Compound, Symmetry, Case, Theory, Remark, Result
amorphous-phase InGaZnO4, -, "In atom (bonded to 6 O; 3.71 Å from the defect) at interstitial H (charge +1; as a hydroxyl; nearest metals In at 2.5 Å, In at 2.7 Å, Ga at 2.7 Å, Ga at 2.9 Å and In at 3.1 Å)", r2SCAN meta-GGA, "not checked against measurements; a learned potential made the glass; without the cell's charged background, about 0.2 eV higher per unit of positive charge; with the core hole its sign may differ", "ΔEB(In 1s, initial state) with respect to the pristine-film In average 0.04 eV; change in the atom's initial-state In 1s binding energy on introducing the defect 0.01 eV"
amorphous ternary oxide containing indium and gallium in a mole ratio of 1 to 2, -, "In atom (bonded to 6 O; 2.24 Å from the defect) at an O vacancy (charge +2; the missing O was bonded to 1 In and 2 Ga; nearest metals Ga at 1.7 Å, Ga at 1.9 Å, In at 2.2 Å, In at 3.2 Å and Ga at 3.5 Å)", HSE06 on r2SCAN geometries, "such values missed their lab check, which had only other elements; a learned potential made the glass", C_Q (e²qQ/h) of ¹¹⁵In 140 MHz
beta-N4Si3, -, "P_Si defect, charge state +1", HSE06 hybrid DFT, -, P-N bond length (4 nearest N atoms) 1.65 angstrom; spring constant along the P–N axis for each of the 4 nearest N atoms 18.3 eV/Å²
clean molybdenum (110) surface, -, "N,N-dimethylaniline adsorbed, surface cell area 1.12 nm²", transition-state theory on optB88-vdW//r2SCAN+rVV10, not checked against measurements, Arrhenius parameter Ea of molecular desorption at 250 °C 3.06 eV; log10 of the rate constant for non-dissociative desorption in s⁻¹ at 150 °C -16.3; log10 of the rate constant for non-dissociative desorption in s⁻¹ at 250 °C -9.3; log10 of the rate constant for non-dissociative desorption in s⁻¹ at 350 °C -4.6; log10 of the rate constant for non-dissociative desorption in s⁻¹ at 450 °C -1.2
CuAl2, I4/mcm, "S migration by the interstitial mechanism, in the fastest direction, along [001], under 1 bar each of H2S and H2, as if the solution stayed dilute and no compound formed", r2SCAN + harmonic transition-state theory, not checked against measurements, "log10 P (permeability in atoms/m/s, T = 100 °C) -5.0; log10 P (permeability in atoms/m/s, T = 400 °C) 6.1; log10 P (permeability in atoms/m/s, T = 800 °C) 11.4"
the reaction CH3CH* → CH2CH* + H* on Si-terminated hexagonal MoSi2(10-11), -, -, optB88-vdW//rev-vdW-DF2, the same calculation in rev-vdW-DF2 missed its lab check, "intrinsic activation energy of the surface step, from the adsorbed reactant 0.91 eV"
Cu2O(100) with 5.6 bridging OH per nm² (a model of copper's native oxide), -, "reaction Ru(tmm)(CO)3 → Ru(tmm)(CO)2* + CO (Ru(tmm)(CO)3 = tricarbonyl(trimethylenemethane)ruthenium) at a full inhibitor layer of acetic acid (bound by AcOH + OH* → C2H3O2* + H2O; 5.6 per nm²), less one molecule per cell,, 1.43 nm² cell", optB88-vdW//r2SCAN+rVV10, not checked against measurements, "TS energy relative to separated reactants 1.62 eV; activation barrier from the adsorbed state 2.48 eV; ΔE‡ shift of the TS level by the inhibitor (inhibited − uninhibited, best site on each) 0.96 eV; ΔE, separated reactants → adsorbed products 1.53 eV; reaction energy between isolated reactants and isolated products 1.45 eV"
m-HfO2, -, "nitrogen–vacancy pair moving on the oxygen sublattice, path: the lowest for long-range travel along one line, charge +1", HSE06 hybrid DFT, a rival form or path lies close; not checked against measurements, "lowest principal value of the elastic dipole difference, saddle point minus orientation-averaged ground state (positive = expansive) -8.4 eV; intermediate principal value of the saddle-point elastic dipole tensor relative to the orientation-averaged ground state (positive = expansive) -1.9 eV; ΔP_max, largest principal elastic dipole of the transition state after subtracting the orientation-averaged ground-state dipole (positive for dilatation of the crystal) 2.1 eV"
antipolar Pbca HfO2 co-doped with 3.12% Al and 3.12% Sc on the cation sublattice and charge-compensated by 1.56% vacancies on the O sublattice, -, "zero pressure, one Hf30AlScO63 SQS", DFT-LDA, not checked against measurements, pseudocubic short-axis length 4.945 angstrom; intermediate pseudocubic lattice constant 4.985 angstrom; longest pseudocubic lattice constant 5.163 angstrom
"HfO2:La (Pca2₁, 6.25% cation-site substitution, 1.56% of O sites vacant for charge balance)", -, "(001) thin film under +1% biaxial strain, one quasirandom Hf30La2O63 supercell", r2SCAN+rVV10, not checked against measurements, unit-cell dimension a 5.316 angstrom; b lattice parameter 5.094 angstrom; lattice constant c 5.060 angstrom
zinc-blende CSi, -, "I_C defect, charge state +3", HSE06 (partly with r2SCAN force constants) + T-matrix, "not checked against measurements; the defect's scattering is probably a little low; a weak resonance can come from the cell's size; from a small supercell, whose images affect the defect strongly", phonon-scattering resonance frequency f_res 4.0 THz
the gas-phase dissociative ionization e⁻ + InOBr → InO + Br⁺ + 2 e⁻, -, -, B2GP-PLYP-D3(BJ)//ωB97X-D3(BJ), not checked against measurements, thermochemical threshold at 0 K 14.53 eV
H-loss channel forming MoHCl4⁻ in DEA to gaseous MoH2Cl4, -, -, ωB97M-V//ωB97X-D3(BJ), not checked against measurements; the neutral has a lower form, thermochemical threshold at 0 K -2.27 eV
a-SiO2 (4.1 OH/nm²), -, "reaction [C7H17NO2Si]H* + Hf(NMe2)4 → [C7H17NO2Si]Hf(NMe2)3* + HNMe2 (Hf(NMe2)4 = tetrakis(dimethylamido)hafnium) at a full inhibitor layer of (3-aminopropyl)triethoxysilane (bound by APTES + H* → SiC7H18NO2* + C2H6O; 1.4 per nm²), surface cell area 1.45 nm²", r2SCAN+rVV10, not checked against measurements; a higher saddle may lie on the way; one patch of a glass that a learned potential made; the slab has a lower form, TS energy relative to separated reactants -0.24 eV; activation barrier from the adsorbed state 0.51 eV
N in place of O at the 180° domain wall on (010) in polar orthorhombic (Pca21) HfO2, -, "with the tetragonal pattern reversed and the polar layers in register, which is locally Pbca, charge -1, defect at (0.25, 0.75, 0.25) of the non-polar parent's cell, 3-fold O site, one defect per 53 Å² of wall, wall moving with oxygen crossing the cation plane", HSE06 on r2SCAN+rVV10 geometries, "not checked against measurements; uncorrected for its images' field, which can attract the wall", "barrier to the wall stepping through the defect in the more favourable direction 0.926 eV; activation energy for the domain wall to step through the defect (harder direction) 0.984 eV; overall barrier to wall passage through the defect, lower-barrier direction 0.991 eV; maximum cumulative energy rise as the domain wall passes the defect, harder direction 1.033 eV"
zinc-blende AsGa, F-43m, "(Cu_Ga–V_As) defect complex, ground-state structure at each charge state q", HSE06 hybrid DFT, -, "Ω_rel for q = +1 with EF at the valence-band maximum 14.6 Å3; ΔV_rel (q = +1, EF = EC) 33.3 Å3; gradient of formation energy against tensile biaxial strain, (001) plane, charge +1, p-type limit (EF at VBM) -75 meV/%; dE_f/dε for uniaxial stress ∥ [110] (ε > 0 in tension, q = +1, EF = E_VBM, min. over orientations) -55 meV/%; formation energy change per unit tensile strain under [110] uniaxial stress, highest value over orientations, q = +1, EF at the valence band maximum -19 meV/%"
β-Ga2O3 (C2/m) with S on 2.78% of the O sites (1.6×10²¹ cm⁻³), -, "periodic array of neutral dopants, site beside 3 Ga (1 of them tetrahedral), at the undoped r2SCAN lattice, no spin-orbit coupling", HSE06 on r2SCAN geometries, not checked against measurements, "doped-to-undoped conduction band velocity ratio at the filling level for one electron per dopant, corrected for supercell band folding 1.01; spectral weight of the unfolded conduction band at the level corresponding to one electron per dopant 96 %; S character of the CB (at EF for 1 e⁻ per dopant) 1.8 %; site-projected conduction-band weight (replaced atom, before doping, at the level reached with one electron per dopant) 1.5 %"
gas-phase ion-pair dissociation e⁻ + Mo(O)HCl → Mo(O)H⁺ + Cl⁻ + e⁻, -, -, CCSD(T)//ωB97X-D3(BJ), not checked against measurements; some of this molecule's thresholds have a large triples correction, thermochemical threshold at 0 K 8.99 eV
"W_3 on TiN(111):NH, with NH in all sites of the next N layer", -, "best structure from the search, no reaction with the substrate", GGA-PBEsol, the same calculation in r2SCAN+rVV10 missed its lab check; rests on an intact structure that is metastable against reacting with the surface; an idealized termination, "Eb/n relative to isolated adatoms (positive = attractive) 0.46 eV; adatom detachment energy (one atom, final state an isolated adatom) 0.72 eV; energy per metal atom referenced to the bulk phase of the metal 3.20 eV; energy released per atom on forming the adsorbed cluster from free gas-phase atoms (positive if exothermic) 5.95 eV"
aqueous [Au(C2H8N2)(H2O)2]³⁺ ion, -, "square planar, singlet, ligand bound by 2 amine N; ligand, in any protonation state: ethylenediamine", ωB97M-V/SMD//B3LYP-D4 with no outer waters, -, Au partial atomic charge (IAO) 1.45 e; intrinsic atomic orbital charge on the ethylenediamine ligand 1.02 e; mean IAO partial charge on the H₂O ligands 0.26 e; charge of the most positive hydrogen atom in the intrinsic atomic orbital basis 0.472 e
V_O+NH near the interface of amorphous HfO2 on amorphous InGaZn4O7, -, "0.2 Å deep in a-HfO2, measured from interface 1", HISS, one site in one model; the defect moves or rebonds away from this site; a lower structure may be missing; not checked against measurements, "NH binding energy referenced to the isolated radical (EF at the conduction band edge EC of amorphous InGaZn4O7, positive if favorable) 2.90 eV"
CsCl-type MgRh, -, -, RPBE + Boltzmann transport, the same calculation in r2SCAN missed its lab check, phonon contribution to the electrical resistivity at 295 K 5.00 uOhm cm; phonon contribution to the electrical resistivity at 373 K 6.48 uOhm cm; phonon contribution to the electrical resistivity at 673 K 12.3 uOhm cm
CH2NH* on Ru(0001), -, -, optB88-vdW//rev-vdW-DF2, the same calculation in rev-vdW-DF2 missed its lab check on binding energies, harmonic free energy of adsorption at 10 Pa and 200 °C -0.54 eV; harmonic free energy of adsorption at 10 Pa and 300 °C -0.27 eV; harmonic free energy of adsorption at 10 Pa and 400 °C 0.00 eV
SiCl4 on the fluorinated α-Al2O3 (1-102) face with 8.2 on-top F and 8.2 bridging F per square nanometre, -, "non-dissociative adsorption, θ = 0.82 nm⁻²", ωB97M-V//r2SCAN+rVV10, "not checked against measurements; the surface is metastable, as it has a lower form; at best metastable, as a reacted form is lower in r2SCAN+rVV10", "E_slab+ads − E_slab − E_ads,free -1.34 eV"